First-principles data

Compound; System; Functional; C-Hf distance of the newly formed bond in the product [Å]
HfF4 (100) with one HfF4 unit added; ligand transfer F* + AlCl(CH3)2 → CH3* + AlFCl(CH3), which hands CH3 to the added Hf atom (originally bonded to 6 F), surface area of 1.52 nm² per cell; r2SCAN+rVV10; 2.16